First-principles data

MoO(OH)Cl2 on the (110) surface of molybdenum was studied in rev-vdW-DF2, where its shortest bond from adsorbate Mo to surface Mo equals 2.39 Å, its shortest bond from adsorbate Cl to surface Mo equals 2.64 Å, its shortest bond from adsorbate O to surface Mo equals 2.10 Å, its Mo-Cl bond length within the adsorbate equals 2.57 Å, its longest Mo-O bond length within the adsorbate equals 2.15 Å and its O-H bond length within the adsorbate equals 0.97 Å.